r2SCAN predicts that intermetallic Y₃Mg₄ (I4/mmm, tetragonal) has a CIELAB lightness L* of 80, a CIELAB red-green coordinate a* of 0.00, a b* (CIELAB color) of 3 and a C* of 3.